rhombohedral LuMoP3O12 (space group No. 148) (ion: Ag, by: interstitial, directions: 1) was studied in r²SCAN (on a learned potential's structures, which DFT didn't relax again where its forces were small, with any size correction from that potential's own relaxations) (remark: here with no correction for the supercell's size), where its migration barrier for interstitial Ag along the easiest path equals 0.85 eV.
Within DFT-HSE06, orthorhombic ordered WSe1.5S0.5 (space group No. 62) is found to have a calculated band gap of 1.69 eV.
TlNb3O8 (space group Cmcm) was studied in DFT-r2SCAN, where its mean surface energy of the equilibrium shape equals 0.33 J/m², its share of the equilibrium shape on its main form of face equals 66 %, its flatness of the equilibrium shape equals 4.52, its elongation of the equilibrium shape equals 1.01, its sphericity of the equilibrium shape equals 0.65 and its formation energy of a 5 nm particle equals -2.607 eV per atom.
Within RPBE, the (210) surface of orthorhombic NiCoSi (space group No. 62) is found to have an adsorption energy of C by RPBE of 2.03 eV, an adsorption energy of O by RPBE of -0.14 eV and an adsorption energy of C less that of O by RPBE of 2.17 eV.
The (10-11) surface of CuZr2N3 (space group P63/mmc) was studied in DFT-r2SCAN, where its surface energy equals 1.70 J/m².
The (10-11) surface of hexagonal PtCa2Si3 (space group No. 191) was studied in DFT-r2SCAN, where its work function equals 3.12 eV.
Within DFT-r2SCAN, Ta3Re (space group Immm) is found to have a bulk modulus of 246 GPa.
tetragonal TaSiAs (space group No. 129) was studied in DFT-r2SCAN, where its density equals 9.77 g/cm³, its energy above competing phases equals -48 meV/atom, its cohesive energy equals 5.71 eV/atom and its states at Fermi level equals 0.24 per eV per atom.
tetragonal InSc3BaO2 (space group No. 129) was studied in DFT-r2SCAN, where its shear modulus equals 27 GPa and its Young's modulus equals 67 GPa.
Within DFT-r2SCAN, ZnIn11N12 (space group P31m) is found to have a volume of 15.3 Å³ per atom.
Within r²SCAN+rVV10, the (210) surface of LiRuRhSn (space group F-43m) is found to have a surface energy of 2.00 J/m².
Within DFT-r2SCAN, the (110) surface of triclinic La4V3O16P (space group No. 1) is found to have a surface energy of 0.56 J/m².